SnPd$_2$La$_2$ (P4/mbm); PBE; formation energy from the elements -0.90 eV atom⁻¹
Bi$_4$Te$_3$Se$_3$ (R$\bar{3}$m); r²SCAN+rVV10; formation energy from the elements -0.34 eV atom⁻¹
TiAg$_2$Br$_6$ (P$\bar{3}$1m); r²SCAN+rVV10; formation energy from the elements -0.90 eV atom⁻¹
Rb2CO2(C2O4) (P2/m); r2SCAN; formation energy from the elements -1.54 eV atom⁻¹
FeBaKO$_3$ (Cmce); r²SCAN+U; formation energy from the elements -2.19 eV atom⁻¹
IrRu$_4$Mg$_2$Si$_3$ (R$\bar{3}$m); r2SCAN; formation energy from the elements -0.55 eV atom⁻¹
V$_4$GaS$_8$ (R3m); PBE; formation energy from the elements -0.93 eV atom⁻¹
LiClO$_4$ (P$\bar{4}$3m); r2SCAN; formation energy from the elements -0.55 eV atom⁻¹; vs experiment: LiClO4 (Pnma): formation enthalpy = -380.7 kJ/mol (298 K)
Ta$_3$Ba$_2$RbO$_{10}$ (Amm2); r2SCAN; formation energy from the elements -3.15 eV atom⁻¹
Pd$_6$MoTh (P6$_3$/mmc); r2SCAN; formation energy from the elements -0.44 eV atom⁻¹
VMn$_2$O$_6$ (Pbcn); r²SCAN+U; formation energy from the elements -2.04 eV atom⁻¹
NiTbAs (P6$_3$/mmc); PBE; formation energy from the elements -1.06 eV atom⁻¹
Sc$_2$S$_3$O$_9$ (P6$_3$/m); r2SCAN; formation energy from the elements -2.17 eV atom⁻¹
SiOI$_2$ (P2$_1$); PBE; formation energy from the elements -1.24 eV atom⁻¹
AuRbO$_2$ (Cmcm); r²SCAN+rVV10; formation energy from the elements -0.90 eV atom⁻¹
Rh$_2$Os$_2$W (Cmcm); r2SCAN; formation energy from the elements -0.10 eV atom⁻¹
WCs$_2$O$_4$ (C2/m); HSE06; formation energy from the elements -2.20 eV atom⁻¹
Ta5Si3C (P63/mcm); r2SCAN; formation energy from the elements -0.64 eV atom⁻¹
α-KNO3 (Pnma); PBE; formation energy from the elements -1.00 eV atom⁻¹; vs experiment: formation enthalpy = -1.0253 eV/atom (298.15 K)
InSnI2Cl (Cm); HSEsol; formation energy from the elements -0.61 eV atom⁻¹
ε-FeO(OH) (Pmn21); r2SCAN; formation energy from the elements -1.44 eV atom⁻¹; vs experiment: FeO(OH) (phase not stated): formation enthalpy = -545.59 kJ/mol, or -1.4137 eV/atom (298 K)
OsTi$_5$As$_2$ (I4/mcm); PBE; formation energy from the elements -0.66 eV atom⁻¹
PSI$_3$ (P2$_1$/m); r²SCAN+D4; formation energy from the elements -0.07 eV atom⁻¹
Li2MnTeO6 (P-31c); r2SCAN; formation energy from the elements -1.81 eV atom⁻¹
TaMo2N3 (P-6m2); PBE; formation energy from the elements -0.62 eV atom⁻¹
SrLi$_2$KH$_6$ (Fm$\bar{3}$m); r2SCAN; formation energy from the elements -0.26 eV atom⁻¹
Zn$_9$Th$_2$La (R$\bar{3}$m); r2SCAN; formation energy from the elements -0.29 eV atom⁻¹
Li2LuBe2As3 (R-3m); r²SCAN+rVV10; formation energy from the elements -0.70 eV atom⁻¹
Tl2HgGeTe4 (I-42m); r²SCAN+rVV10; formation energy from the elements -0.24 eV atom⁻¹
SnCsSb (Imm2); r²SCAN+rVV10; formation energy from the elements -0.42 eV atom⁻¹
Be$_3$ScP$_3$ (P6$_3$/mmc); r²SCAN+rVV10; formation energy from the elements -0.70 eV atom⁻¹
NiCu$_2$O$_3$ (Pmmn); r2SCAN; formation energy from the elements -0.86 eV atom⁻¹